Computed values

Compound & Theory & Remark & Result \\
\hline
film of Hf₅Si₃ on silicon(110), with In segregated at the interface & r²SCAN with HSE06 band edges & this method failed its lab check & n-SBH 0.64 eV; p-SBH 0.48 eV \\
PdSi on Si(001), with segregated S & r²SCAN with HSE06 band edges & this method failed its lab check & n-SBH 0.60 eV; p-SBH 0.52 eV \\
rhodium(111) on a La-terminated X1 oxyorthosilicate-structured lanthanum oxyorthosilicate (010) substrate & r²SCAN+rVV10 with HSE06 band edges & - & n-SBH 2.85 eV \\
ZrH on ZnO(10-10) & r²SCAN with HSE06 band edges & this method failed its lab check & n-SBH -0.44 eV; p-SBH 2.94 eV \\
film of titanium monosilicide on silicon(110), with Be segregated at the interface & r²SCAN with HSE06 band edges & this method failed its lab check & n-SBH 0.47 eV; p-SBH 0.65 eV \\
1L-WS₂ in contact with hafnium(0001) & r²SCAN+rVV10 with HSE06 band edges & this method failed a lab check: a barrier's change between two contacts, against spectra & n-SBH 0.838 eV; p-SBH 1.229 eV \\
1L-ZrSe₂ in contact with iridium ditelluride & r²SCAN+rVV10 with HSE06 band edges & this method failed a lab check: a barrier's change between two contacts, against spectra & n-SBH 0.269 eV; p-SBH 0.774 eV \\
P6/mmm yttrium disilicide (101̄0)/Fm3̄m nickel oxide (100) interface & r²SCAN+rVV10 with HSE06 band edges & this method failed a lab check: a barrier's change between two metals on one substrate & n-SBH 1.86 eV; p-SBH 2.77 eV \\
P-6m2 WN(10-10) on C2/m CuNbO3(110) & r²SCAN+rVV10 with HSE06 band edges & this method failed a lab check: a barrier's change between two metals on one substrate & n-SBH 0.44 eV; p-SBH 1.80 eV \\
Mo3S4 on H-terminated diamond(110) & r²SCAN with HSE06 band edges & this method failed its lab check & n-SBH 4.94 eV; p-SBH 0.36 eV \\
film of vanadium diboride on β-Ga₂O₃(001) & r²SCAN with HSE06 band edges & this method failed its lab check & n-SBH 0.20 eV; p-SBH 3.99 eV \\
film of ytterbium on germanium(111) & r²SCAN with HSE06 band edges & - & n-SBH 0.34 eV; p-SBH 0.31 eV \\